Computed values

With r2SCAN+rVV10//rev-vdW-DF2, we obtain for the reaction Pt(CH3)3Cp(g) + 73/8 O2(g) → Pt(s) + 8 CO2(g) + 19/4 H2(g) + 9/4 H2O(g) (remark: this method missed its lab check, putting depositions too far uphill) an electronic reaction energy of -37.01 eV, a reaction free energy with each gas at 1 bar (200 °C) of -39.96 eV, a reaction free energy with each gas at 1 bar (300 °C) of -40.46 eV and a reaction free energy with each gas at 1 bar (400 °C) of -40.97 eV. With r2SCAN+rVV10//rev-vdW-DF2, we obtain for the reaction HfI4(g) + 1/2 Si2Cl6(g) + 7/2 H2(g) → HfSi(s) + 3 HCl(g) + 4 HI(g) (remark: this method missed its lab check, putting depositions too far uphill) an electronic reaction energy of 5.82 eV, a reaction free energy with each gas at 1 bar (200 °C) of 4.32 eV, a reaction free energy with each gas at 1 bar (300 °C) of 4.03 eV and a reaction free energy with each gas at 1 bar (400 °C) of 3.74 eV. With RPBE//rev-vdW-DF2, we obtain for the reaction Ru(acac)2(CO)2(g) + 5 O2(g) → Ru(s) + 4 CO2(g) + 8 CO(g) + 7 H2(g) (acac: acetylacetonate) (remark: this method missed its lab check, putting depositions too far uphill) an electronic reaction energy of -10.25 eV, a reaction free energy with each gas at 1 bar (200 °C) of -20.57 eV, a reaction free energy with each gas at 1 bar (300 °C) of -22.36 eV and a reaction free energy with each gas at 1 bar (400 °C) of -24.15 eV. Calculations on the reaction MoO2(acac)2(g) + 3/4 Al(CH3)3(g) → Mo(s) + 3/4 Al(acac)(CH3)2(g) + 1/2 CH2CCHCCH(g) + 9/2 HCHO(g) (acac: acetylacetonate) with optB88-vdW//rev-vdW-DF2 (remark: this method missed its lab check, putting depositions too far uphill) yield an electronic reaction energy of 7.03 eV, a reaction free energy with each gas at 1 bar (200 °C) of 3.54 eV, a reaction free energy with each gas at 1 bar (300 °C) of 2.91 eV and a reaction free energy with each gas at 1 bar (400 °C) of 2.28 eV. Calculations on the reaction Rh(EtCp)(chd)(g) + 13 HCOOH(g) → Rh(s) + 26 CO(g) + 43/2 H2(g) (chd: 1,3-cyclohexadiene) with optB88-vdW//rev-vdW-DF2 (remark: this method missed its lab check, putting depositions too far uphill) yield an electronic reaction energy of 29.93 eV, a reaction free energy with each gas at 1 bar (200 °C) of 2.05 eV, a reaction free energy with each gas at 1 bar (300 °C) of -2.59 eV and a reaction free energy with each gas at 1 bar (400 °C) of -7.27 eV. Calculations on the reaction 7 HfSi(s) + SiH3N(CH3)2(g) → 4 HfSi2(s) + 2 HfC(s) + HfN(s) + 9/2 H2(g) with rev-vdW-DF2 (remark: not checked against measurements) yield an electronic reaction energy of -2.28 eV, a reaction free energy with each gas at 1 bar (200 °C) of -4.82 eV, a reaction free energy with each gas at 1 bar (300 °C) of -5.18 eV and a reaction free energy with each gas at 1 bar (400 °C) of -5.56 eV. With rev-vdW-DF2, we obtain for the reaction Cu(dmap)2(g) + [AlCl3]2(g) + 3 H2(g) → CuAl2(s) + Hdmap(g) + CH3N(CH3)CH2C(CH3)O(g) + 6 HCl(g) (Hdmap: 1-dimethylamino-2-propanol, dmap: 1-dimethylamino-2-propoxide) (remark: this method missed its lab check, putting depositions too far uphill) an electronic reaction energy of 6.17 eV, a reaction free energy with each gas at 1 bar (200 °C) of 3.58 eV, a reaction free energy with each gas at 1 bar (300 °C) of 3.06 eV and a reaction free energy with each gas at 1 bar (400 °C) of 2.54 eV. With optB88-vdW//rev-vdW-DF2, we obtain for the reaction 1/3 [CuI]3(g) + 1/2 H2(g) → Cu(s) + HI(g) (remark: this method missed its lab check, putting depositions too far uphill) an electronic reaction energy of 0.17 eV, a reaction free energy with each gas at 1 bar (200 °C) of 0.08 eV, a reaction free energy with each gas at 1 bar (300 °C) of 0.07 eV and a reaction free energy with each gas at 1 bar (400 °C) of 0.06 eV. Calculations on the reaction CoCp2(g) + 5 HCHO(g) → Co(s) + 5 C2H2(g) + 5 CO(g) + 5 H2(g) with RPBE//rev-vdW-DF2 (remark: this method missed its lab check, putting depositions too far uphill) yield an electronic reaction energy of 10.87 eV, a reaction free energy with each gas at 1 bar (200 °C) of 3.41 eV, a reaction free energy with each gas at 1 bar (300 °C) of 2.12 eV and a reaction free energy with each gas at 1 bar (400 °C) of 0.81 eV. With optB88-vdW//rev-vdW-DF2, we obtain for the reaction 6 W(s) + chd(g) → 6 WC(s) + 4 H2(g) (chd: 1,3-cyclohexadiene) (remark: not checked against measurements) an electronic reaction energy of -2.98 eV, a reaction free energy with each gas at 1 bar (200 °C) of -5.25 eV, a reaction free energy with each gas at 1 bar (300 °C) of -5.52 eV and a reaction free energy with each gas at 1 bar (400 °C) of -5.81 eV. With optB88-vdW//rev-vdW-DF2, we obtain for the reaction 1/2 [CoCl2]2(g) + 5 SiH3Cl(g) → CoSi2(s) + 1/2 SiCl4(g) + 5/2 SiCl2(g) + 15/2 H2(g) (remark: this method missed its lab check, putting depositions too far uphill) an electronic reaction energy of -0.33 eV, a reaction free energy with each gas at 1 bar (200 °C) of -3.15 eV, a reaction free energy with each gas at 1 bar (300 °C) of -3.66 eV and a reaction free energy with each gas at 1 bar (400 °C) of -4.18 eV. Calculations on the reaction ZrF4(gas) + 8 SiH3Cl(gas) ⟶ ZrSi2(solid) + 4 SiCl2(gas) + 2 SiF2(gas) + 12 H2(gas) with r2SCAN+rVV10//rev-vdW-DF2 (remark: this method missed its lab check, putting depositions too far uphill) yield an electronic reaction energy of 9.13 eV, a reaction free energy with each gas at 1 bar (200 °C) of 3.34 eV, a reaction free energy with each gas at 1 bar (300 °C) of 2.27 eV and a reaction free energy with each gas at 1 bar (400 °C) of 1.19 eV. Calculations on the reaction NiCp(NO)(g) + 3/2 chd(g) → Ni(s) + 3/2 C6H6(g) + CpH(g) + 1/2 N2(g) + H2O(g) (chd: 1,3-cyclohexadiene) with optB88-vdW//rev-vdW-DF2 (remark: this method missed its lab check, putting depositions too far uphill) yield an electronic reaction energy of -2.72 eV, a reaction free energy with each gas at 1 bar (200 °C) of -3.79 eV, a reaction free energy with each gas at 1 bar (300 °C) of -3.99 eV and a reaction free energy with each gas at 1 bar (400 °C) of -4.20 eV. Calculations on the reaction 2 Ni(iPr-dad)2(g) + 6 Al(CH3)3(g) → Ni2Al3(s) + 3 AlH(CH3)2(g) + 12 CH3CCH(g) + 8 HCN(g) + 41/2 H2(g) (iPr-dad: 1,4-diisopropyl-1,4-diazabutadiene) with RPBE//rev-vdW-DF2 (remark: this method missed its lab check, putting depositions too far uphill) yield an electronic reaction energy of 36.06 eV, a reaction free energy with each gas at 1 bar (200 °C) of 6.15 eV, a reaction free energy with each gas at 1 bar (300 °C) of 1.11 eV and a reaction free energy with each gas at 1 bar (400 °C) of -3.97 eV. With optB88-vdW//rev-vdW-DF2, we obtain for the reaction 2 WOCl4(g) + B2H6(g) → W(s) + WO2Cl2(g) + 2 BCl3(g) + 3 H2(g) (remark: this method missed its lab check, putting depositions too far uphill) an electronic reaction energy of -0.64 eV, a reaction free energy with each gas at 1 bar (200 °C) of -2.79 eV, a reaction free energy with each gas at 1 bar (300 °C) of -3.15 eV and a reaction free energy with each gas at 1 bar (400 °C) of -3.52 eV. Calculations on the reaction Ru(chd)(CO)3(g) + Al(CH3)3(g) → RuAl(s) + C6H6(g) + 1/4 C2H4(g) + 3 CO(g) + 5/2 CH4(g) (chd: 1,3-cyclohexadiene) with RPBE//rev-vdW-DF2 (remark: this method missed its lab check, putting depositions too far uphill) yield an electronic reaction energy of -0.60 eV, a reaction free energy with each gas at 1 bar (200 °C) of -3.61 eV, a reaction free energy with each gas at 1 bar (300 °C) of -4.19 eV and a reaction free energy with each gas at 1 bar (400 °C) of -4.76 eV. With r2SCAN+rVV10//rev-vdW-DF2, we obtain for the reaction MoI4(gas) + 4 SiH3N(CH3)2(gas) ⟶ MoSi2(solid) + 4 CH3NCH2(gas) + 2 SiI2(gas) + 8 H2(gas) (remark: this method missed its lab check, putting depositions too far uphill) an electronic reaction energy of 6.42 eV, a reaction free energy with each gas at 1 bar (200 °C) of 0.06 eV, a reaction free energy with each gas at 1 bar (300 °C) of -1.05 eV and a reaction free energy with each gas at 1 bar (400 °C) of -2.17 eV. With optB88-vdW//rev-vdW-DF2, we obtain for the reaction 3 HfBr4(g) + 9/2 (CH3)2NNH2(g) → Hf3N4(s) + 9/2 CH3NCH2(g) + 12 HBr(g) + 1/2 NH3(g) (remark: this method missed its lab check, putting depositions too far uphill) an electronic reaction energy of 6.78 eV, a reaction free energy with each gas at 1 bar (200 °C) of -1.05 eV, a reaction free energy with each gas at 1 bar (300 °C) of -2.31 eV and a reaction free energy with each gas at 1 bar (400 °C) of -3.57 eV. With r2SCAN+rVV10//rev-vdW-DF2, we obtain for the reaction Cu(hfac)2(g) + 5/2 [AlH(CH3)2]3(g) → CuAl(s) + Al(hfac)(CH3)2(g) + 11/2 AlH2(CH3)(g) + 7/2 CH3CCH(g) + 2 CO(g) + 6 HF(g) (hfac: hexafluoroacetylacetonate) (remark: this method missed its lab check, putting depositions too far uphill) an electronic reaction energy of 14.50 eV, a reaction free energy with each gas at 1 bar (200 °C) of 2.72 eV, a reaction free energy with each gas at 1 bar (300 °C) of 0.53 eV and a reaction free energy with each gas at 1 bar (400 °C) of -1.63 eV. Calculations on the reaction Ir(hfac)(CO)2(g) + 5/2 N2H4(g) → Ir(s) + 2 CO2(g) + 5 HCN(g) + 6 HF(g) (hfac: hexafluoroacetylacetonate) with RPBE//rev-vdW-DF2 (remark: this method missed its lab check, putting depositions too far uphill) yield an electronic reaction energy of -0.57 eV, a reaction free energy with each gas at 1 bar (200 °C) of -8.25 eV, a reaction free energy with each gas at 1 bar (300 °C) of -9.68 eV and a reaction free energy with each gas at 1 bar (400 °C) of -11.11 eV. Calculations on the reaction Ni(Me-amd)2(g) + 11 AlH(CH3)2(g) → NiAl3(s) + 2 Al(Me-amd)(CH3)2(g) + 6 Al(CH3)3(g) + 11/2 H2(g) (Me-amd: N,N'-dimethylacetamidinate) with rev-vdW-DF2 (remark: this method missed its lab check, putting depositions too far uphill) yield an electronic reaction energy of -10.57 eV, a reaction free energy with each gas at 1 bar (200 °C) of -9.92 eV, a reaction free energy with each gas at 1 bar (300 °C) of -9.86 eV and a reaction free energy with each gas at 1 bar (400 °C) of -9.79 eV. Calculations on the reaction HfBr4(g) + 4 SiH4(g) → HfSi2(s) + 2 SiBr2(g) + 8 H2(g), per HfBr4 consumed with optB88-vdW//rev-vdW-DF2 (remark: this method missed its lab check, putting depositions too far uphill) yield an electronic reaction energy of 3.46 eV, a reaction free energy with each gas at 1 bar (200 °C) of 0.41 eV, a reaction free energy with each gas at 1 bar (300 °C) of -0.16 eV and a reaction free energy with each gas at 1 bar (400 °C) of -0.74 eV. Calculations on the reaction Ti(C6H6)2(g) + NH3(g) → TiN(s) + 2 C6H6(g) + 3/2 H2(g) with rev-vdW-DF2 (remark: this method missed its lab check, putting depositions too far uphill) yield an electronic reaction energy of -2.86 eV, a reaction free energy with each gas at 1 bar (200 °C) of -3.92 eV, a reaction free energy with each gas at 1 bar (300 °C) of -4.08 eV and a reaction free energy with each gas at 1 bar (400 °C) of -4.24 eV. With r2SCAN+rVV10//rev-vdW-DF2, we obtain for the reaction 1/2 [NiCl2]2(g) + 6 SiH3Cl(g) → NiSi2(s) + 4 SiH2Cl2(g) + 5 H2(g) (remark: this method missed its lab check, putting depositions too far uphill) an electronic reaction energy of -3.87 eV, a reaction free energy with each gas at 1 bar (200 °C) of -4.90 eV, a reaction free energy with each gas at 1 bar (300 °C) of -5.09 eV and a reaction free energy with each gas at 1 bar (400 °C) of -5.28 eV.